Computed values

compound  space group  functional  remark  enthalpy of mixing ΔH_mix from the Immm end members CrGe2Se3 and CrGe2S3 [meV atom⁻¹]
CrGe2Se2S  Immm  PET-OMat-S (machine-learned potential)  doubtful: the cell and its end members may not have kept one structure  10.35